According to RPBE//r2SCAN+rVV10, the ligand transfer F* + Ga(CH3)3 → CH3* + GaF(CH3)2, which hands CH3 to a top Zn atom (originally bonded to 4 F and 1 O) on fluorinated (101̄0) facet of wurtzite-phase ZnO carrying 11.9 F per square nanometre (surface unit cell of 1.34 nm²) (remark: r2SCAN+rVV10 missed its lab check on barriers; a higher saddle may lie on the way; a lower path may exist; a more strongly bound state lies off this path; the barrier may be largely the molecule's release from another site; the surface is metastable, as it has a lower form) has an E_a,overall (largest rise from any state to a later one, incl. desorption) of 0.63 eV. According to LAK on r2SCAN geometries, a Ga atom (bonded to 4 O; 2.25 Å from the defect) at interstitial H (charge +1; as a hydroxyl; nearest metals Ga at 2.3 Å, Ga at 2.5 Å, Ga at 2.5 Å, Ga at 2.7 Å and Ga at 3.2 Å) in amorphous In-Ga oxide (In:Ga = 1:5) (remark: such values missed their lab check; a learned potential made the glass) has a ⁷¹Ga quadrupolar coupling constant C_Q of -23.1 MHz. According to harmonic transition-state theory on rev-vdW-DF2, the dissociation of adsorbed Si₂H₆ to adsorbed SiH₃SiH₂ and H on Mo(110) with 2.3 preadsorbed acetylacetonate ligands per nm² (1.75 nm² cell, acac: acetylacetonate) (remark: this method missed its lab check on clean surfaces' barriers; an adsorbed state may be short-lived; the layer has a lower arrangement that the search missed; further bonds break past the saddle) has a base-10 logarithm of the per-site reverse rate constant in s⁻¹ at 300 °C and unit coverages of 2.1. At the rev-vdW-DF2 level, the band of the bend of OH bonded to two Hf (the highest in wavenumber of 4 such; one mode per cell) at the reacting site after the step O-H* + SiH3(NSi2H6) → O-SiH3* + disilazane on hydroxylated m-HfO₂(1̄11) with 2.3 terminal and 2.3 bridging OH groups per nm² (1.3 nm² supercell) (remark: not checked against measurements; the product may have lower forms) shows an infrared band strength per cell for out-of-plane polarisation of 1.3 km/mol. At the harmonic transition-state theory on rev-vdW-DF2 level, the reaction IrCp(CO)* → Ir(CO)* + (Cp)* on Ir(211) (remark: this method missed its lab check on barriers; an adsorbate's ring lies on the surface, and has nearly left its metal; the barrier may be far too high, as the top wasn't joined to the reactant; no saddle, as the path falls straight to the products) shows a lg(k_fwd/s⁻¹) at 200 °C of 9.4, a lg(k_fwd/s⁻¹) at 300 °C of 10.0 and a lg(k_fwd/s⁻¹) at 400 °C of 10.5. According to r2SCAN with semicore states, an O atom (bonded to 1 Ga and 2 Zn at 1.86 to 2.00 Å) in amorphous gallium-zinc oxide (2:1 Ga:Zn) (defect-free, melt-quenched sample 3) (remark: such values missed their lab check; a learned potential made the glass) has a C_Q(¹⁷O) of 4.40 MHz. At the PBEsol on HSE06 geometries level, a Si dangling bond (backed by two N and one O) with added OH (charge 0; 4.2 Å into the amorphous Si4O5N2 from the interface; nearest its centre are O at 0.5 Å, H at 1.0 Å and Si at 1.3 Å) in a stack of Si₄O₅N₂ on (001) silicon (remark: atoms' shifts narrowly missed their lab check; one small model of the interface) shows an initial-state Si 2p binding energy shift due to the defect, for a single atom 1.3 Å from the defect centre of 0.44 eV, an initial-state O 1s binding energy shift due to the defect, for a single atom 2.1 Å from the defect centre of 0.13 eV, an initial-state N 1s binding energy shift due to the defect, for a single atom 2.4 Å from the defect centre of 0.01 eV, an initial-state O 1s binding energy shift due to the defect, for a single atom 2.5 Å from the defect centre of 0.26 eV, an initial-state N 1s binding energy shift due to the defect, for a single atom 2.6 Å from the defect centre of 0.04 eV and an initial-state Si 2p binding energy shift due to the defect, for a single atom 2.8 Å from the defect centre of 0.17 eV. At the HSE06 on r2SCAN geometries level, MgZnO₂ (Pmc21) with 12.5% of the Mg sites occupied by Al (2.6×10²¹ cm⁻³) (long-range-ordered alloy, regularly spaced neutral dopants, constrained to the pristine r2SCAN cell, no SO coupling) (remark: this method missed its lab check) shows a BM shift (undoped host, RBA, same electron density n) of 1.617 eV, an optical mass m_opt of the unperturbed host bands filled to the same electron concentration of 0.575 mₑ and a bare plasma energy for the same number of electrons in the rigid bands of the undoped host of 2.52 eV.